Simulation summary

| formula | symmetry | system | theory | remark | result |
|---|---|---|---|---|---|
| a-InGaO (In:Ga = 3:1) | - | Ga atom (bonded to 5 O; to 6 O without the defect; 2.11 Å from the defect) at an O vacancy holding one H (charge +1; as H on metal; the missing O was bonded to 3 In and 1 Ga; nearest metals In at 2.0 Å, In at 2.1 Å, Ga at 2.1 Å, In at 2.7 Å and Ga at 3.7 Å) | HSE06 on r2SCAN geometries | such values missed their lab check; a learned potential made the glass | quadrupole coupling C_Q of ⁷¹Ga 14.4 MHz |
| gaseous GaMe2 | - | name: dimethylgallium | binary-encounter-Bethe (BEB) theory on G0W0 levels//ωB97X-D3(BJ) | not checked against measurements | total electron-impact ionization cross section at 50 eV 9.88 Å²; total electron-impact ionization cross section at 70 eV 10.3 Å²; total electron-impact ionization cross section at 100 eV 9.87 Å²; total electron-impact ionization cross section at 200 eV 7.86 Å²; total electron-impact ionization cross section at 500 eV 4.78 Å²; total electron-impact ionization cross section at 1000 eV 2.98 Å² |
| the aqueous equilibrium [SiO2(OH)2]²⁻ + C7H6O3 ⇌ [SiO(C7H4O3)(OH)2]²⁻ + H2O | - | ligand, in any protonation state: salicylate | PBE0-D3(BJ)/SMD//B3LYP-D4 with 12 explicit outer waters | not checked against measurements, and ωB97M-V/SMD's mean absolute error on binding constants is 2.5 log units | log10 of the equilibrium constant at 25 °C 3.8 |
| pristine (110) face of RuO2 | - | ordered monolayer of the phosphonic acid C12H27O3P (R-PO(OH)2 → RPO3H* + H*, R = dodecyl, H* on a surface anion), 5.1 molecules per nm², 2 per cell | r2SCAN+rVV10 on rev-vdW-DF2 geometries | not checked against measurements; r2SCAN+rVV10's magnetism here may be an artefact | work function of the uncoated surface 5.60 eV |
| Si(100)-(2×1)-H phase with all dimers doubly occupied as H–Si–Si–H | - | band of the skeletal bend at C bonded to three C and N (mixed with the motion of the slab's own bonds; the lower in wavenumber of 2 such; 3 modes per cell) at the reacting site after the step Si-H* + Mo(NtBu)2(NMe2)2 → Si-Mo(NtBu)2(NMe2)* + HNMe2, 1.2 nm² cell | DFT-PBEsol | not checked against measurements; the product may have lower forms | infrared intensity (per cell, field normal to the surface) 0.3 km/mol |
| initially unpassivated rhodium (111) surface with oxygen adsorbed to an areal density of 8.0 atoms/nm² | - | 0.75 nm² cell | r2SCAN+rVV10 | r2SCAN+rVV10's magnetism here may be an artefact | number of broken back bonds in the cell 0 |
| reaction in water in which HOCl oxidizes the Si–H bond of Si(SiH3)3–H (a molecular model of silicon) | - | 3 further explicit waters, etchant at 1 mol/L, one-step oxidation | DLPNO-CCSD(T)/CBS//B3LYP-D4 plus ωB97M-V/SMD solvation | this method missed its lab check | Gibbs energy of the transition state relative to the separated reactants (Si-O forms, H-O forms, Si-H breaks, O-Cl breaks and H transfer, 25 °C) 137.8 kJ/mol |
| a-InZnO (In:Zn = 2:1) | - | O atom (neighbours In at 2.09 Å (which has 4 O), In at 2.17 Å (6 O), In at 2.24 Å (6 O), In at 2.31 Å (6 O)), defect-free, quenched sample 1, 1 eV broadening, energy scale calibrated to ZnO's measured peak | LAK with a full core hole on r2SCAN geometries | such values missed their lab check; a learned potential made the glass | onset of the O K-edge absorption (where the cross-section reaches 0.25 Mb) 531.40 eV; centroid of the O K-edge absorption (over 528 to 548 eV) 538.16 eV; peak energy of the O K-edge absorption (1st of 2 peaks) 533.3 eV; peak energy of the O K-edge absorption (2nd of 2 peaks) 537.7 eV |
| HfZrO4 | Pc | Sb on Hf's site, polar orthorhombic phase, Hf and Zr in alternate (001) planes, charge 0, spin 1/2, about C1 symmetry, nucleus: Sb with 6 O at 2.02 to 2.33 Å, part of the defect and with the most spin | hybrid DFT (HSE06) | this charge is never the stable one | quadrupole coupling eQVzz/h of ¹²¹Sb -85.8 MHz; field-gradient asymmetry η 0.88; net spin on the atom (in its Voronoi cell) 0.338 electrons; net s spin on the atom (in its PAW sphere) 0.352 electrons; net p spin on the atom (in its PAW sphere) 0.040 electrons; net d spin on the atom (in its PAW sphere) -0.002 electrons |
| single tungsten adatom at an A-type step, with its square microfacet, on Re(0001) | - | - | DFT-PBEsol | the same calculation in r2SCAN+rVV10 missed its lab check on metal adatoms | adsorption energy at the step's foot, from the free atom (negative if bound) -8.720 eV |
| isolated Sc atom on defective free-standing ML GaSe (one V_Se, upper face) | - | - | RPBE on r2SCAN+rVV10 geometries | the same calculation in r2SCAN+rVV10 missed its lab check; a lower state that displaces an atom of the sheet isn't counted | binding energy (at its deepest site, against the free atom, positive if bound) 3.13 eV; energy relative to an adatom on the pristine sheet (at its deepest site) -1.12 eV |
| ZnTe | F-43m | Sb on Zn's site, charge +1, no free-carrier scattering, 1e20 defects/cm³ | r2SCAN + T-matrix and Boltzmann transport | this method missed its lab check on dopants that give free carriers; the defect's scattering is probably a little low | lattice thermal conductivity at 200 K 10.1 W/(m K); lattice thermal conductivity at 400 K 5.86 W/(m K); lattice thermal conductivity at 600 K 4.09 W/(m K) |
| the aqueous conversion of [Fe(C2H8N2)(OH)(H2O)3]⁺ (distorted octahedral, quintet, ligand bound by 2 amine N) to [Fe(C2H8N2)(OH)(H2O)]⁺ (tetrahedral, quintet, ligand bound by 2 amine N) | - | balanced by liquid water; ligand, in any protonation state: ethylenediamine | ωB97M-V/SMD//B3LYP-D4 with no outer waters | not checked against measurements | standard Gibbs energy change at 25 °C 7.4 kJ/mol |
| β-phase Si3N4(0001) with mixed surface termination, 6.0 NH2 plus 6.0 NH per nm² | - | etch step (*N)SiF3 + HF(g) + H2O(g) → *NH + H2O(g) + SiF4(g) (HF breaking the last Si-N back bond, with H2O as the proton's relay; once the site has reacted with 2 HF; the site also has a dative bond), 1.50 nm² cell | RPBE//r2SCAN+rVV10 | not checked against measurements; the reference surface relaxed to a lower form | reaction energy (from the separated reactants to the separated products) -1.05 eV; reaction energy (from the separated reactants to the adsorbed products, before desorption) -1.15 eV; desorption energy of both gaseous products 0.10 eV |
| pristine (10-10) face of GaN | - | ordered monolayer of the sulfonic acid C10H5F17O3S (R-SO3H → RSO3* + H*, R = 1H,1H,2H,2H-perfluorodecyl, H* on a surface anion), 2.03 molecules per nm², 1 per cell | rev-vdW-DF2 | this kind of calculation missed its lab check; such tilts were far too large | tilt of the tails from the surface normal 57 degrees |
| a-InZnO (In:Zn = 1:2) | - | 11 non-hydroxyl O atoms (those within 4 Å of the defect) at interstitial H (charge +1; as a hydroxyl; nearest metals Zn at 2.2 Å, In at 2.5 Å, In at 2.7 Å, Zn at 2.8 Å and Zn at 2.9 Å) | DFT (r2SCAN) | not checked against measurements; a learned potential made the glass; without the cell's charged background, about 0.2 eV higher per unit of positive charge | mean initial-state O 1s binding-energy shift (relative to the same atoms without the defect) 0.01 eV |